{"compound": "La2PtSi2", "space_group": "Cmcm, No. 63", "method": "r²SCAN", "mean atomic volume [Å³ per atom]": 23.8}
{"compound": "Co7Al", "space_group": "Fm-3m, No. 225", "method": "r²SCAN", "theoretical density [g/cm3]": 8.21, "energy above the lowest-energy combination of other phases [meV atom⁻¹]": 69, "energy of cohesion [eV atom⁻¹]": 4.65, "density of states at the Fermi energy [per eV per atom]": 0.72}
{"compound": "Ca5Ge3", "space_group": "I4/mcm", "method": "GGA-PBE", "total magnetic moment per atom [Bohr magnetons per atom]": 0.00}
{"compound": "Cs2PbSnI6", "space_group": "Fm-3m, No. 225", "method": "r2SCAN+rVV10", "mean atomic volume [Å³ per atom]": 48.0}
{"compound": "ScMnSi", "space_group": "P-62m, No. 189", "method": "r²SCAN", "maximum atomic magnetic moment μ_max [μB]": 3.48, "absolute value of the spin polarization at EF [%]": 0.0}
{"compound": "BiBO2F2", "space_group": "P21, No. 4", "method": "HSE", "total magnetic moment per atom [Bohr magnetons per atom]": 0.00}
{"compound": "Mn7O8", "space_group": "I-4, No. 82", "method": "r2SCAN+U", "maximum atomic magnetic moment μ_max [μB]": 4.01, "μ0M [T]": 0.30, "energy gain of the FM state over the most stable alternative spin configuration [meV per magnetic atom]": -145}
{"compound": "Mg3In2O6", "space_group": "C2/m", "method": "r²SCAN", "formation energy [eV atom⁻¹]": -2.37}
{"compound": "Sr2HfSnN4", "space_group": "R-3m, No. 166", "method": "HSE", "computed direct gap Eg^dir [eV]": 2.56}
{"compound": "Si2NF5", "space_group": "P21, No. 4", "method": "r2SCAN+rVV10", "modulus of elasticity in shear [GPa]": 19, "modulus of elasticity in tension [GPa]": 46}
{"compound": "PdGa2Br8", "space_group": "C2/m, No. 12", "method": "HSE", "computed band-gap energy [eV]": 2.64}
{"compound": "Cs2VF6", "space_group": "I4/mmm, No. 139", "method": "r2SCAN+U", "remark": "the magnetic order is undecided", "maximum atomic magnetic moment μ_max [μB]": 0.78, "μ0M [T]": 0.06, "energy gain of the FM state over the most stable alternative spin configuration [meV per magnetic atom]": 0.0}
{"compound": "SrMn4Bi3Te2", "space_group": "P-6m2", "method": "r²SCAN", "theoretical density [g/cm3]": 7.31, "energy above the lowest-energy combination of other phases [meV atom⁻¹]": 89, "energy of cohesion [eV atom⁻¹]": 3.07, "density of states at the Fermi energy [per eV per atom]": 0.32}
{"compound": "Cs2TlRhF6", "space_group": "Fm-3m", "method": "r²SCAN", "theoretical density [g/cm3]": 5.81, "energy of cohesion [eV atom⁻¹]": 3.83}
{"compound": "LuAlSe3", "space_group": "Pnma, No. 62", "method": "HISS", "computed HISS band gap [eV]": 3.39, "computed Eg^dir − Eg (HISS) [eV]": 0.00}
{"compound": "KAgAl2O4", "space_group": "R-3, No. 148", "method": "a learned potential, which relaxed it where DFT didn't", "volume from machine-learning force field relaxation without DFT refinement [Å³ per atom]": 13.67, "ML-potential formation energy at its own relaxed geometry [eV atom⁻¹]": -2.495, "MLIP hull distance at the MLIP-optimized geometry [meV atom⁻¹]": 104}
{"compound": "Mn5Co10Sn2Sb3", "space_group": "C2/m, No. 12", "method": "r²SCAN", "maximum atomic magnetic moment μ_max [μB]": 3.50, "μ0M [T]": 1.23, "absolute value of the spin polarization at EF [%]": 92, "energy gain of the FM state over the most stable alternative spin configuration [meV per magnetic atom]": 91}
{"compound": "LiAlS2", "space_group": "Pmc21, No. 26", "method": "r2SCAN+rVV10", "computed band-gap energy [eV]": 3.86}
{"compound": "KNaMnI4", "space_group": "I-4, No. 82", "method": "r²SCAN", "formation energy [eV atom⁻¹]": -1.20}
{"compound": "KNbF6", "space_group": "P42/mcm, No. 132", "method": "r²SCAN", "theoretical density [g/cm3]": 3.05, "energy above the lowest-energy combination of other phases [meV atom⁻¹]": -36, "energy of cohesion [eV atom⁻¹]": 4.97}
{"compound": "CaBeB2C", "space_group": "Pnma, No. 62", "method": "r²SCAN", "formation energy [eV atom⁻¹]": -0.35}
{"compound": "Cs6MgP2Te", "space_group": "R-3m, No. 166", "method": "GGA-PBE", "formation energy [eV atom⁻¹]": -0.54}
{"compound": "Cu4NbS4Cl", "space_group": "C2, No. 5", "method": "r2SCAN+rVV10", "total magnetic moment per atom [Bohr magnetons per atom]": 0.00}
{"compound": "RbMnFeCl6", "space_group": "Pmmm, No. 47", "method": "r2SCAN+U+rVV10", "mean atomic volume [Å³ per atom]": 26.0}